Simulation summary

layered LiVO2 (No. 166); HSE06+D3; computed VBM–CBM gap 2.28 eV